First-principles data

[r²SCAN+rVV10] K(110) bonded to NbC(110) (rock salt structure): W_sep = 1.26 J/m2, interfacial work of adhesion (bounded above by 2γ of the metal) = 0.265 J/m2, contact angle = 0 degrees, metal–substrate distance = 2.39 angstrom
[r2SCAN] Y5Al2Bi2 in Cmce, No. 64: G = 33 GPa, Young's modulus = 84 GPa
[r²SCAN+rVV10] Al(100) (Fm-3m) grown on Co2FeGa(100) (Fm-3m), lattice match 2: W_sep = 5.39 J/m2, minimum interfacial distance = 2.43 angstrom, contact potential difference = 0.0380 eV
[r2SCAN] Sc6SiS4 in Cmcm, No. 63: bulk modulus B0 = 97 GPa
[r²SCAN with HSE06 band edges] Ti3Nb/amorphous Al2O3 (remark: a learned potential made the glass; doubtful): Schottky barrier to the valence band = 4.62 eV
[r²SCAN+rVV10 with HSE06 band edges] P-3m1 La2O2Se(0001) on Fm-3m HfO2(111): Ev(La2O2Se) - Ev(HfO2) = 1.55 eV, Ec(La2O2Se) - Ec(HfO2) = -0.619 eV
[r²SCAN+rVV10] TiSi(001) (Pnma) grown on AlAs(110) (F-43m): minimum interfacial distance = 2.40 angstrom, interface dipole potential = -0.498 eV
[r²SCAN+rVV10 with HSE06 band edges] Bi(01-12) (R-3m)/RuSb2(110) (Pnnm) (remark: this method failed a lab check: a barrier's change between two metals on one substrate): Schottky barrier to the conduction band = -0.0762 eV, Schottky barrier to the valence band = 0.598 eV